{"compound": "amorphous In-Ga-Zn-O (In:Ga:Zn = 1:1:2)", "system": "O atom (of a hydroxyl; neighbours Zn at 2.03 Å (which has 4 O), Zn at 2.11 Å (5 O), In at 2.18 Å (6 O); H at 0.983 Å; 0.98 Å from the defect) at interstitial H (charge +1; as a hydroxyl; nearest metals In at 2.5 Å, Zn at 2.5 Å, Zn at 2.5 Å, Ga at 2.9 Å and In at 3.2 Å)", "method": "r2SCAN with a full core hole", "remark": "such values missed their lab check; a learned potential made the glass", "O K-edge absorption onset shift relative to the same atom without the defect [eV]": 2.14, "defect-induced shift of the same atom's O K-edge absorption centroid [eV]": 0.54}
{"compound": "titanium monosilicide", "space_group": "No. 62", "system": "freestanding (100) thin film (t = 1.95 nm), 24 atomic layers, both faces Ti-terminated and cut 0.86 Å above the next Si layer", "method": "r2SCAN", "density of states at the Fermi level [states/(eV atom)]": 0.328}
{"compound": "reaction vtms* → Si(CH3)3* + CH2CH* on Al/Cu-terminated θ-CuAl2(101)", "system": "vtms: vinyltrimethylsilane, SiC5H12", "method": "RPBE//rev-vdW-DF2", "remark": "the surface itself rearranges; the reactant is unbound in this method, so this means little", "activation energy from the adsorbed reactant [eV]": 1.38}
{"compound": "titanium aluminide", "space_group": "No. 123", "system": "Br diffusing interstitially, in the slowest direction, within the (001) plane", "method": "PBEsol + harmonic transition-state theory on rescaled r2SCAN geometries and vibrations", "remark": "not checked against measurements; run without spin, though r2SCAN would give the crystal moments; most of the impurity would be trapped at vacancies, so a measured diffusivity would be lower", "base-10 logarithm of the diffusivity D (m²/s) at 100 °C": -29.7, "base-10 logarithm of the diffusivity D (m²/s) at 400 °C": -19.1, "base-10 logarithm of the diffusivity D (m²/s) at 800 °C": -14.1, "diffusion Ea (local Arrhenius slope, 400 °C) [eV]": 1.76, "base-10 logarithm of the Arrhenius prefactor for diffusion in m²/s at 400 °C": -5.9}
{"compound": "C54 TiSi₂ (113) twin boundary with Mo substituting for Ti", "system": "1.4 solute atoms per nm², with a the shortest axis and c the longest", "method": "r2SCAN + Landauer transport", "remark": "this method missed its lab check on pure metals' clean boundaries; the solute hardly binds there; the solute's site lies off the boundary plane; may not be converged", "excess specific resistance relative to the clean boundary [fΩ m²]": 0.25, "AR [fΩ m²]": 1.92, "R̄ [%]": 53.6, "conductance per area from the Landauer formula [×10¹⁵ S/m²]": 0.2789}
{"compound": "O vacancy near the o-HfO₂(100)/a-Al₂O₃ interface", "system": "1.9 Å into the amorphous Al2O3 from interface 2, at a site bonded to 3 Al", "method": "TASK", "remark": "one site in one model; a metastable level in HSE06; not converged with the cell's size; a lower structure may be missing; the same calculation in HSE06 missed its lab check", "Et − EV (+2/+1, o-HfO₂) [eV]": 3.80}
{"compound": "cubic perovskite STO", "system": "substitutional vanadium impurity at the Sr site", "method": "DD-RSH-CAM", "remark": "this method missed its lab check", "highest stable charge state [e]": 3, "q_min (lowest stable charge state) [e]": -1}
{"compound": "BMe3 adsorbed on Si(111), with one H on each top Si atom", "system": "coverage 0.87 per nm², intact", "method": "r2SCAN+rVV10", "surface preparation energy (distortion to the adsorption geometry) [eV]": 0.00, "ΔE_def of the adsorbate [eV]": 0.02, "interaction energy between the distorted adsorbate and distorted surface [eV]": -0.27, "nonlocal dispersion component of E_ads [eV]": -0.21}
{"compound": "pre-reaction complex for the gas-phase abstraction reaction TiBr₄ + GeH₃ → TiBr₃ + GeH₃Br", "system": "doublet", "method": "PW6B95-D3(BJ)//ωB97X-D3(BJ)", "remark": "not checked against measurements", "enthalpy at 298 K with respect to the infinitely separated reactants [kJ/mol]": -8.6}
{"compound": "gaseous CN", "system": "name: cyano radical", "method": "binary-encounter-Bethe (BEB) theory on G0W0 levels//ωB97X-D3(BJ)", "remark": "not checked against measurements", "total ionisation cross section σ_ion for 200 eV electrons [Å²]": 2.62, "total ionisation cross section σ_ion for 500 eV electrons [Å²]": 1.59, "total ionisation cross section σ_ion for 1000 eV electrons [Å²]": 0.981}
{"compound": "the aqueous cleavage of the Hf-O bond of Hf(OH)2F-OHf(OH)3 (a cluster model of HfO2) by H2O2 (keeping its O-O bond)", "system": "3 further explicit waters, etchant at 1 mol/L, a path on which the metal first binds the new group", "method": "ωB97M-V/C-PCM//B3LYP-D4", "remark": "this method missed its lab check; the metal has fewer neighbors than in many solids, so may react far more easily than its film; the metal may hold too few waters; ωB97M-V's barriers on metals are below measured ones; forms with a further bridge, which can be much lower, were left out", "per-bond log10 TST rate (rate in s⁻¹) for 1 M etchant at T = 25 °C": -0.4}
{"compound": "HBr on β-Si₃N₄(0001) with 6.0 Cl and 6.0 NH per nm²", "system": "coverage 0.67 per nm², intact", "method": "r2SCAN+rVV10", "remark": "not checked against measurements", "Ead (negative values indicate attraction to the surface) [eV]": -0.16}
{"compound": "the aqueous cleavage of the Ti-O bond of Ti(OH)3-OTi(OH)3 (a cluster model of TiO2) by HF", "system": "2 further explicit waters, etchant at 1 mol/L, a path on which the metal first binds the new group", "method": "PBE0-D3(BJ)/SMD//B3LYP-D4", "remark": "this method missed its lab check; includes the metal's uptake of water; the metal may hold too few waters; forms with a further bridge, which can be much lower, were left out", "free energy of the pre-reaction complex with respect to the isolated reactants at 25 °C [kJ/mol]": 10.2, "ΔG of TS1 for Ti-F bond formation at 25 °C with respect to the separate reactants [kJ/mol]": 29.7, "G_rel of the intermediate after coordination of a new non-water ligand to the metal and before bond cleavage (25 °C, reference: separated reactants) [kJ/mol]": -24.0, "Gibbs energy at 25 °C of the second transition state, where the titanium–oxygen bond breaks, referenced to infinitely separated reactants [kJ/mol]": 33.6, "ΔG(separated reactants → product complex) at 25 °C [kJ/mol]": 10.6}
{"compound": "the reaction TaBr5* → TaBr4* + Br* on Si-terminated TaSi2(10-12) precovered with 6.5 CH3 per nm²", "system": "1.53 nm² cell", "method": "harmonic transition-state theory on optB88-vdW//rev-vdW-DF2", "remark": "the same calculation in rev-vdW-DF2 missed its lab check on clean surfaces' barriers; the surface itself rearranges; the saddle has no imaginary mode on a rigid slab; the layer rearranges into a higher form than its reference, and a lower one may exist; getting through the layer probably has a higher barrier; may be too fast, as any rise to the separated fragments isn't counted", "log10 of the forward rate constant in s⁻¹ at 200 °C": 4.3, "log10 of the forward rate constant in s⁻¹ at 300 °C": 5.3, "log10 of the forward rate constant in s⁻¹ at 400 °C": 6.1}
{"compound": "•N≡Si2Ga dangling bond with an added H, near the interface of Si₃N₄ on polar-face GaN", "system": "1.1 Å into the amorphous Si3N4 from interface 1, the Ga face, (0001), of GaN against Si3N4", "method": "HSE06", "remark": "one site in one model; a lower structure may be missing; not checked against measurements", "ΔE(passivation) with H₂ molecules as the source or sink of atoms, for εF at midgap in GaN (negative values exothermic) [eV]": -1.87}
{"compound": "β-gallium(III) oxide", "space_group": "No. 12", "system": "N(O)-V(O), on the O site with 3 Ga neighbours at a mean 1.91 Å and the O site with 4 Ga neighbours at a mean 2.01 Å, net spin 1 μB at charge 0 and 0 μB at charge -1, in a metastable form at charge -1", "method": "HSE06 + one-dimensional multiphonon theory", "remark": "one charge is never the lowest (negative U); near or past the s-wave limit, so it only shows fast capture; such values missed their lab check badly, and real capture can be far faster", "direct MPE electron capture cross section at 300 K (initial charge 0) [cm²]": 1.8e-13, "direct MPE electron capture cross section at 150 K (initial charge 0) [cm²]": 2.8e-13, "direct MPE electron capture cross section at 450 K (initial charge 0) [cm²]": 1.4e-13, "direct multiphonon electron capture coefficient at 300 K for the defect in charge state 0 [cm³/s]": 4.1e-06, "activation energy of the electron capture cross-section near 300 K, charge state 0 [eV]": -0.02}
{"compound": "CuAu-I Ga₀.₅Al₀.₅As", "system": "point defect Siᵢ, an ordered alloy", "method": "r2SCAN", "QTAIM charge of the Si atom with the defect in the -1 charge state [e]": -0.54, "QTAIM charge of the Si atom with the defect in the -2 charge state [e]": -0.91}
{"compound": "4H-silicon carbide", "space_group": "No. 186", "system": "Ti(Si)-V(Si), on the hexagonal site of Si and the quasi-cubic site of Si, net spin 3 μB at charge -1 and 2 μB at charge -2", "method": "r2SCAN", "remark": "the same atoms are lower as another defect; the spin is unsure", "configuration-coordinate difference ΔQ between the q = -1 and q = -2 equilibrium geometries [amu^½ Å]": 0.76, "largest atom displacement on changing charge state, -1/-2 [angstrom]": 0.06}
{"compound": "aluminum nitride", "system": "Ge(Al)-Zn(Al), charge +1, spin 1/2, about C1 symmetry, nucleus: N with 3 Al at 1.84 to 1.89 Å and 1 Zn at 1.96 Å, 3.29 Å from the atom with the most spin", "method": "r2SCAN on HSE06 geometries", "remark": "in a test radical the isotropic part was over 25% off the all-electron value", "¹⁴N Fermi contact hyperfine constant [MHz]": 3.53, "¹⁴N dipolar HFCC A_dip (A∥ = A_iso + 2A_dip) [MHz]": 3.57}
{"compound": "A-lanthana", "system": "F(O)-Sr(La), charge +1, spin 1/2, on the O site with 6 La at a mean 2.73 Å, about C1 symmetry, nucleus: La with 7 O at 2.31 to 2.83 Å, 2.83 Å from the atom with the most spin", "method": "PBEsol on HSE06 geometries", "remark": "a lower, rearranged state exists; the isotropic part lacks core polarization", "isotropic hyperfine constant a_iso of ¹³⁹La [MHz]": -13.8, "lanthanum-139 axial hyperfine parameter b (with A∥ = a + 2b) [MHz]": 1.04}
{"compound": "ordered Mg₀.₇₅Cd₀.₂₅Te", "space_group": "No. 215", "system": "point defect Pt(Mg), an ordered alloy", "method": "HSE06", "nearest-neighbour Pt–Te distance, charge state +1 [angstrom]": 2.59, "displacement of Pt from the lattice site in charge state +1 [angstrom]": 0.25}
{"compound": "the reaction W(CH3)6* → W(CH3)5* + CH3* on Si-terminated tetragonal WSi2(112) precovered with 6.4 Cl per nm²", "system": "1.24 nm² cell", "method": "harmonic transition-state theory on RPBE//rev-vdW-DF2", "remark": "the surface itself rearranges; an adsorbed state may be short-lived; only a state on top of the layer, and a chemisorbed one may have been missed; the layer has a lower arrangement that the search missed; the layer rearranges into a higher form than its reference, and a lower one may exist; may include a further rebuilding of the surface; no saddle, as the path falls straight to the products; may be too fast, as any rise to the separated fragments isn't counted; further bonds break past the saddle; the reactant is unbound in this method, so this means little", "log10 of the forward rate constant in s⁻¹ at 200 °C": 1.5, "log10 of the forward rate constant in s⁻¹ at 300 °C": 3.2, "log10 of the forward rate constant in s⁻¹ at 400 °C": 4.4}
{"compound": "decomposition of adsorbed Ni(CH₃NC(CH₃)NCH₂) to an adsorbed Ni atom and adsorbed CH₃NC(CH₃)NCH₂ on the Al-terminated (100) surface of NiAl", "method": "rev-vdW-DF2", "remark": "this method missed its lab check; the saddle has no imaginary mode on a rigid slab; an earlier saddle may be higher", "activation energy from the adsorbed reactant [eV]": 0.83}
{"compound": "freestanding Hf₀.₅Zr₀.₅O₂ membrane with (011) faces and 8 cation layers, derived from the antipolar orthorhombic Pbca polymorph", "system": "indexed on a 10.0 × 5.2 × 5.1 Å cell, Hf and Zr in alternate planes, with 3 H2O taken up on each face per 73 Å² cell", "method": "PBEsol on r2SCAN+rVV10 geometries", "remark": "not checked against measurements; sensitive to the arrangement of H", "absolute value of the vacuum-level discontinuity across the film [eV]": 0.10}